Simulation summary

CrN2Ta in P-6, hexagonal was studied in PW91, where its density of states within about 0.4 eV of the Fermi level equals 0.475 states/eV per atom, its spin polarisation near the Fermi level equals 63.54 % and its largest spin moment on one atom equals 1.655 μB.
CoSi8Ti3 in Pm-3m, cubic (same cell size and shape as CoNi3Si8) was studied in revPBE, where its density of states within about 0.4 eV of the Fermi level equals 0.564 states/eV per atom.